| formula | symmetry | case | functional | remark | result |
|---|---|---|---|---|---|
| α-AgGaO₂ | R-3m | Sb_Ag center, 1 in 7 | vdW-DF-cx | doubtful: it includes the strain energy of another functional's geometry | energy of substitution 0.3 eV |
| Bi₄Sb₂S₂Te₇ | P1 | Cd_Bi center (site 3 of 4), 1 in 8 | r2SCAN+D3(BJ) | doubtful: it includes the strain energy of another functional's geometry | energy of substitution 0.0 eV |
| MoNbSe4 | Pmma | - | r2SCAN+D3(BJ) | - | theoretical density 6.580 g cm⁻³; average distance from each atom to its closest neighbor 2.546 Å; unit-cell edge length a 12.83 Å; cell length b 3.386 Å; unit cell dimension c 5.865 Å; average distance between Nb and its 6 nearest neighbours 2.577 Å |
| Ba₂Zn | I4/mcm | - | DFT (r2SCAN) | - | density of states within about 0.2 eV of the Fermi energy 0.980 states/eV per atom |
| CaY₂As₂(1 0 0) surface | P4/mbm | 11.6 Å film | DFT (r2SCAN) | - | workfunction 3.6 eV |
| ZrCu₅Al₇ | C2 | neutral Va_Al center (next to 7 Al, 6 Cu and 1 Zr), 26-atom cell, from the pure elements | DFT (r2SCAN) | - | formation energy E_f 1.8 eV |
| Sr₂Pd₂In₃(0 0 1) surface | C2/m | 20.9 Å film | HSEsol | doubtful: it includes the strain energy of another functional's geometry | surface energy per unit area 1.0 J/m^2 |
| Nb2W2Mo3 | C2/m | (100) surface, 5.0 Å film | DFT (r2SCAN) | - | density of states within about 0.2 eV of the Fermi energy 1.155 states/eV per atom |
| InGaAl2P2Sb2 | Cm | (010) surface, 10.4 Å film | DFT (r2SCAN) | - | calculated direct band gap 1.103 eV |
| In₃Al₃SeSTe₄ | Cm | - | OFR2 | doubtful: it includes the strain energy of another functional's geometry | alloy formation enthalpy from the Cm parent compounds In₃Al₃S₂Te₄ and In₃Al₃Se₂Te₄ 0.366 meV atom⁻¹ |
| ordered Cd₀.₁Hg₀.₁Zn₀.₈S₀.₂Te₀.₈ | Cm | - | Stillinger-Weber (force field) | - | isotropic aggregate V_S 1.958 km s⁻¹; θ_D from elastic constants 216.9 K |
| Ag₂ZnF₅(0 0 1) surface | Cmcm | 10.6 Å film | SevenNet-0 (machine-learned potential) | - | surface energy per unit area 0.1 J/m^2 |
| H₈N₂IBr | P4mm | - | RPA@r2SCAN | - | alloy formation enthalpy from the P4/nmm parent compounds H₄NI and H₄NBr 5.537 meV atom⁻¹ |
| B11 TiAu | P4/nmm | Ga substituting for Ti, 1 in 16 | SOGGA | - | density of states within about 0.4 eV of the Fermi energy 0.618 states/eV per atom |
| CoNiAl₃ | P3m1 | - | hybrid DFT (HSE06) | - | density of states within about 0.4 eV of the Fermi energy 0.390 states/eV per atom |
| Cr₄BiSe₈ | R-3m | neutral Va_Se center (site 1 of 2), 26-atom cell | PBEsol+DMFT | - | largest paramagnetic-state d-shell local moment at long times 3.325 μB; largest instantaneous d-shell moment m_inst 3.537 μB |